First-principles data

BSeF (Amm2, no. 38), lattice parameters set to BSF values / PBEsol+D3(BJ) / lowest ω_opt(Γ) (< 0 if imaginary): 91.57 cm-1
CdAs2 (I4122), -3% biaxial strain in the (110) plane / HSE06 hybrid DFT / lowest ω_opt(Γ) (< 0 if imaginary): 50.41 cm-1
PNbO4 (I41/a, no. 88) / GGA-PBEsol / lowest ω_opt(Γ) (< 0 if imaginary): -142.2 cm-1
SiC2N4 (Pn-3m, no. 224) / GGA-PBEsol / lowest ω_opt(Γ) (< 0 if imaginary): -31.77 cm-1 / direction-averaged optical dielectric constant: 2.611 / isotropically averaged refractive index n(λ → ∞): 1.616 / optical anisotropy Δn (ne − no): 0.000
CTe2 (carbon ditelluride) (Pa-3, no. 205) / PBEsol+D3(BJ) / lowest ω_opt(Γ) (< 0 if imaginary): 22.77 cm-1
FeCuS (P4/nmm, no. 129) / r2SCAN meta-GGA / lowest ω_opt(Γ) (< 0 if imaginary): 70.57 cm-1
ordered In0.2Al0.8P (I-4, no. 82) / HSE06 hybrid DFT / lowest ω_opt(Γ) (< 0 if imaginary): 115.6 cm-1
La2Zr2O5Te2 (I4/mmm, no. 139) / MACE-MPA-0+D3(BJ) (machine-learned potential) (remark: doubtful: it relaxed to a cell whose proportions differ from the given one's by over 8%) / lowest ω_opt(Γ) (< 0 if imaginary): 47.35 cm-1